Computed values

crystal	symmetry	functional	remark	calculated band gap Eg [eV]
Ca3ScMg4	P4/mmm	DFT-r2SCAN	-	0.00
NaTaSiO5	C2/c	DFT-r2SCAN	-	4.39
YBiRuO6	P-31c	DFT-HSE06	-	0.00
Sc3InB4	Pmmm	DFT-r2SCAN	-	0.00
Rb3NaTi2Cl9	Cm	DFT-HSE06	-	0.88
Ac3Al2TiO9	C2/m	DFT-HSE06	-	2.24
TlGeF5	C2/c	DFT-HSE06	-	5.63
Ca2MnRh3As4	P-4m2	DFT-HSE06	-	0.00
CaLuCuSe3	Cmcm	DFT-HSE06	-	1.89
CsLiZn2H6	C2/c	DFT-HSE06	-	4.60
Ba2Ru3O10	C2/m	DFT-HSE06	-	1.42
Bi2(SeO3)2(SeO4)	C2/c	GW (G₀W₀@r2SCAN)	-	5.79
LaCe3Sm2N6	C2/m	DFT-r2SCAN	4f levels left out	0.00
CeY4N5	I4/m	DFT-HSE06	-	0.00
Ti2VRu	P4/mmm	DFT-r2SCAN	-	0.00
RaCa2(CO3)2F2	Cmcm	DFT-r2SCAN	-	5.48